We ran DFT-LDA on monoclinic AlB₅N₆ (Cm) ((001) in-plane biaxial strain of +0.8%) and found that its lattice constant a is 13.92 Å, its lattice constant b is 2.636 Å, its lattice constant c is 4.290 Å, its density is 3.484 g/cm³, its mean distance to the nearest neighbour is 1.572 Å and its shortest distance from B to its first shell of neighbours is 1.495 Å.

When SmY2O4Cl (P4/mmm) is calculated with DFT (PBE), the lattice constant a is 3.939 Å, the lattice constant c is 9.091 Å, the density is 5.034 g/cm³ and the mean distance to the nearest neighbour is 2.373 Å.